NaBaP (101̄0) (P6̄2m, No. 189), 20.4 Å film by DFT-PBE → VBM depth below vacuum 2.31 eV
BeZnSTe (112̄0) (R3m, No. 160), 3.9 Å film by DFT-PBE → VBM depth below vacuum 5.97 eV
scacchite (MnCl2) (R-3m), sheet, 2 layers by HSEsol (remark: not the ground state) → VBM depth below vacuum 7.77 eV
alpha-quartz GeO₂ (0001), 9.5 Å film by revTPSS → VBM depth below vacuum 8.27 eV